Task: estimate the DD-PBE0 on r²SCAN+rVV10 geometries result for anatase TiO2 co-doped with 1 Gd on Ti and 1 F on O sites per 8 formula units (stress-free Cm structure, most stable atomic arrangement found) (remark: not checked against measurements; 4f levels left out).
Answer: calculated band gap 3.69 eV

Task: estimate the r²SCAN+rVV10 result for one Ne atom on free-standing monolayer h-BN with a ten-atom hole (two fused rings) whose 8 rim atoms each carry one H (at the saddle point for crossing the sheet, with one of the relaxed defect's two inequivalent sides defined as upper) (remark: within the noise).
Answer: imaginary wavenumber along the path with the sheet held still 56 cm-1

Q: What does r²SCAN on r²SCAN+rVV10 geometries give for a surface O atom (bonded to H and 3 Zn; level with the surface's top heavy atom; one of 6 alike) of hydroxylated wurtzite ZnO(0001) (5.6 bridging OH/nm²) (remark: the slab has an unscreened polarization field)?
A: The Bader charge of O (ground state) is -1.30 e and the Bader charge of O (with the core hole, counting its charge) is -0.84 e.

Task: estimate the HSE06 result for an interstitial Ti atom (Ti_i) in wurtzite gallium nitride [P63mc, no. 186] (total spin moment of 0 μB in the +4 charge state and 1 μB in the +3 charge state) (remark: an unsure charge correction; such values missed their lab check).
Answer: emission width at 0 K (electron capture at charge +4) 0.46 eV

Q: What does HSE06 give for a Te-vacancy complex (Va_Si–Te_Si) in silicon-I (charge +1, spin 1/2, about Cs symmetry, nucleus: Si with 4 Si at 2.34 to 2.38 Å, 5.94 Å from the atom with the most spin, mean of 2 alike) (remark: the isotropic part lacks core polarization)?
A: The isotropic ²⁹Si hyperfine coupling a is -15.0 MHz and the axial ²⁹Si hyperfine coupling b (A∥ = a + 2b) is -3.08 MHz.

Task: estimate the r²SCAN + T-matrix and Boltzmann transport result for an Ag substitutional on Al (Ag_Al) in corundum (alumina) (1E20 defects/cm3 of charge -2, Ag relaxes away from the ideal site, no phonon scattering by carriers, direction-averaged) (remark: this method missed its lab check on dopants that give free carriers; the defect's scattering is probably a little low; may not be converged in the phonon mesh).
Answer: lattice thermal conductivity at 300 K (with only the defect's force-constant change) 30.1 W/(m K)

Q: What does r²SCAN with HSE06 band edges give for a Fe substitutional on Ti (Fe_Ti) in cubic strontium titanate (atoms exchanged with reservoirs of the pure elements) (remark: not checked against measurements)?
A: The formation energy with Fermi level in mid gap is 6.09 eV and the most stable charge with Fermi level in mid gap is -1 e.

Task: estimate the rev-vdW-DF2 result for Ir(cyclo[CCH2CH2CHCHCH2CH2CH])(EtCp) adsorbed on Ir(111).
Answer: net Bader charge on the adsorbate 0.01 e, work function change on adsorption (one adsorbate per 1.61 nm²) -1.37 eV and highest harmonic wavenumber of the adsorbate 3063 cm-1

Task: estimate the DD-PBE0 + transition-state theory with r²SCAN prefactors result for an O vacancy capturing one H in amorphous In-Ga-O (In:Ga = 3:1) (site-averaged value) (remark: a learned potential made the glass; not checked against measurements; in r2SCAN it would probably ionise first at some sites).
Answer: log10 of the lowest-barrier hop's rate per second (charge +1, from H on metal to a hydroxyl, at 100 °C) -2.0, log10 of the lowest-barrier hop's rate per second (charge +1, from H on metal to a hydroxyl, at 250 °C) 2.3 and log10 of the lowest-barrier hop's rate per second (charge +1, from H on metal to a hydroxyl, at 400 °C) 4.8

Task: estimate the LDA result for wurtzite AlN with Lu on 8.33% of the cation sites ((0001) film at +3% biaxial strain, one quasi-random Al44Lu4N48 cell, uniform polarization reversal through the layered hexagonal structure) (remark: the same calculation in r2SCAN+rVV10 missed its lab check; real films switch at far lower fields).
Answer: intrinsic coercive field from the path's steepest slope (forward) 19.0 MV/cm and intrinsic coercive field from the path's steepest slope (backward) 19.0 MV/cm

Q: What does transition-state theory with Eckart tunneling on PBE0-D3(BJ)//ωB97X-D3(BJ) give for the gas-phase reaction SiH2I2 + HCOOH → SiH2IOCHO + HI (remark: the same calculation in ωB97M-V missed its lab check on rates)?
A: The log10 of the rate constant in cm³ molecule⁻¹ s⁻¹ (100 °C, high-pressure limit) is -23.4, the log10 of the rate constant in cm³ molecule⁻¹ s⁻¹ (200 °C, high-pressure limit) is -21.5, the log10 of the rate constant in cm³ molecule⁻¹ s⁻¹ (300 °C, high-pressure limit) is -20.3 and the log10 of the rate constant in cm³ molecule⁻¹ s⁻¹ (400 °C, high-pressure limit) is -19.4.

Q: What does B2GP-PLYP-D3(BJ)//ωB97X-D3(BJ) give for the gas-phase dissociative electron attachment e⁻ + CH2FCF2 → CH2FCF + F⁻ (parent molecule: 1,1,2-trifluoroethyl radical) (remark: not checked against measurements)?
A: The thermochemical threshold energy at 0 K is 1.28 eV.